Computed values

Task: estimate the rev-vdW-DF2 result for hexagonal HfTe$_2$ in P6$_3$mc (+1.6% biaxial strain parallel to (0001)).
Answer: DOS within ~0.2 eV of E$_F$ 0.276 states/eV per atom, strain energy 3.307 meV/atom and average in-plane stress (tensile positive) 1.152 GPa

Q: What does HSE06+D3 give for triclinic IAtCl$_2$ in P$\bar{1}$ (at 1 gigapascals)?
A: The theoretical band gap is 1.3 eV.

Q: What does MEAM (force field) give for tetragonal Co$_4$Pd in I4/mmm (-0.75% biaxial strain parallel to (100))?
A: The strain energy is 1.619 meV/atom and the average in-plane stress (tensile positive) is -2.942 GPa.

Task: estimate the DFT (r2SCAN) result for monoclinic BaCuSnF$_6$ in C2.
Answer: mean atomic volume 18 A^3/atom

Q: What does DFT (r2SCAN) give for tetragonal TlPbBr$_3$ in I4/mcm?
A: The mass per unit volume is 5.680 g/cm3, the ⟨d$_{NN}$⟩ is 3.083 Å, the cell parameter a is 8.020 Å, the c-axis length is 11.84 Å and the min. NN distance for Pb is 2.960 Å.

Task: estimate the PET-MAD-S 1.6 (machine-learned potential) result for ordered Al0.25In0.25Ga0.5P0.25Sb0.75 in P1 (P1 ordering, 83% unlike pairs).
Answer: Voigt–Reuss–Hill shear modulus 27.71 GPa, VRH-averaged elastic modulus E 70.42 GPa, ω$_{max}$(Γ) of the simulation cell 368.5 1/cm, ΔE relative to the Pm configuration -3.481 meV/atom, Poisson's ratio (Hill) 0.271 and empirically predicted hardness H$_V$ 4.184 GPa

Q: What does hybrid DFT (HSE06) give for open-framework Si (Si24) in Cmcm (+1.6% axial strain in the [001] direction)?
A: The maximum distance from Si to its first-shell neighbors is 2.385 Å and the mean lateral strain ε$_{lat}$ is -0.281 %.

Q: What does DFT (r2SCAN) give for monoclinic PbTi$_3$O$_7$ in P2$_1$/m (-3% axial strain in the [010] direction)?
A: The cell parameter a is 6.683 Å, the unit cell dimension b is 3.700 Å, the c-axis length is 10.94 Å, the mass per unit volume is 5.753 g/cm3, the ⟨d$_{NN}$⟩ is 1.902 Å and the shortest Ti–X distance (X in the first shell) is 1.772 Å.
Measurements on unstrained PbTi3O7 (monoclinic, P21/m) find a density of 5790 kg/m³.

Task: estimate the AM05 result for tetragonal Pb$_4$SnSe$_3$Te$_2$ in I4mm.
Answer: conduction-band effective mass 0.33 m_e

Q: What does MS-PBEl give for FeNb2Ga2 in P4/mbm?
A: The DOS within ~0.2 eV of E$_F$ is 0.458 states/eV per atom, the spin polarization near the Fermi level is 6.79 % and the maximum site-projected spin moment is 2.456 Bohr magnetons.

Q: What does DFT (r2SCAN) give for Fe in Fm-3m (remark: doubtful)?
A: The magnetization M is 2.8 μB/atom.
In experiments on Fe (phase not stated), the saturation moment per atom is 2.22 μB (bulk crystalline).

Task: estimate the PET-OMat-S (machine-learned potential) result for tetragonal LaBiTe in P4/nmm.
Answer: Voigt–Reuss–Hill shear modulus 27.57 GPa, VRH-averaged elastic modulus E 69.58 GPa, elastic stiffness c11 86.99 GPa, elastic stiffness c12 47.64 GPa, elastic stiffness c13 22.54 GPa and elastic stiffness c33 82.97 GPa